Task: estimate the DFT-r2SCAN result for TiMoCoSi2 in Imm2 (remark: the magnetic order is undecided).
Answer: largest atomic moment 0.17 μB, magnetisation 0.00 T, size of the spin polarisation at Fermi level 0.00 % and lead of parallel spins over the best other order 0.0 meV per magnetic atom